Calculated properties

DFT (r2SCAN) predicts that Ni3Zn22 (space group C2/m) has a shear modulus of 59 GPa and an elastic modulus of 151 GPa.
DFT (r2SCAN) gives Ti3Si(0001) (space group P63/mmc) a surface energy of 2.1 J/m².